First-principles data

bare Ru(0001), reaction Ru(EtCp)2 → C14H17Ru* + H* (by C-H scission; Ru(EtCp)2 = bis(ethylcyclopentadienyl)ruthenium) at a full inhibitor layer of benzoic acid (bound by PhCOOH → C7H5O2* + ½ H2; 1.9 per nm²), less one molecule per cell,, 1.57 nm² cell by r2SCAN+rVV10 (remark: an unconfirmed saddle; the inhibitors move aside, over an unknown barrier) => atoms-in-molecules (AIM) charge of the reacting Ru atom at the transition state 0.10 e, atoms-in-molecules (AIM) charge of the reacting C atom at the transition state -0.26 e, atoms-in-molecules (AIM) charge of the reacting H atom at the transition state -0.01 e
bare Ir(111) surface, reaction Ru(EtCp)2 → Ru(EtCp)* + EtCp* (Ru(EtCp)2 = bis(ethylcyclopentadienyl)ruthenium) at a full inhibitor layer of (dimethylamino)trimethylsilane (bound by SiMe3(NMe2) → SiC5H14N* + ½ H2; 1.9 per nm²), A = 1.59 nm² per cell by r2SCAN+rVV10 (remark: the inhibitors move aside, over an unknown barrier) => atoms-in-molecules (AIM) charge of the reacting Ru atom at the transition state 0.56 e
TiN(111), with a full layer of O in the places of the next N, and H on one O in three, carrying the product of O-H* + RuCpEt(CO)2 → O-RuEt(CO)2* + CpH, reaction RuEt(CO)2* + H2 → RuH(CO)2* + C2H6, A = 0.93 nm² per cell by r2SCAN+rVV10 (remark: the precursor's own reaction is doubtful) => atoms-in-molecules (AIM) charge of the reacting Ru atom at the transition state 1.00 e, atoms-in-molecules (AIM) charge of the reacting C atom at the transition state -0.16 e
disordered RuO2 layer on Ru(0001), with 3.8 OH per nm² (a model of ruthenium's native oxide), reaction Ru(acac)3 → C15H20O6Ru* + H* (by C-H scission; Ru(acac)3 = tris(acetylacetonato)ruthenium), 1.57 nm² cell by r2SCAN+rVV10 (remark: one patch of a glass that a learned potential made) => atoms-in-molecules (AIM) charge of the reacting Ru atom at the transition state 1.33 e, atoms-in-molecules (AIM) charge of the reacting O atom at the transition state -1.11 e, atoms-in-molecules (AIM) charge of the reacting C atom at the transition state -0.17 e, atoms-in-molecules (AIM) charge of the reacting H atom at the transition state 0.49 e
amorphous WO3 with 4.1 OH per nm² (a model of tungsten's native oxide), carrying the product of O-H* + Ru(dmpd)2 → O-Ru(dmpd)* + Hdmpd, reaction Ru(dmpd)* + H2 → RuH* + Hdmpd, A = 1.46 nm² per cell by r2SCAN+rVV10 (remark: one patch of a glass that a learned potential made; the precursor's own reaction is doubtful) => atoms-in-molecules (AIM) charge of the reacting Ru atom at the transition state 0.95 e